First-principles data

orthorhombic perovskite barium zirconium trisulfide, -4.5% biaxial strain in the (010) plane
functional: DFT (PBE)
energy relative to the unstrained cell: 38.00 meV/atom
mean in-plane stress, positive in tension: -4.580 GPa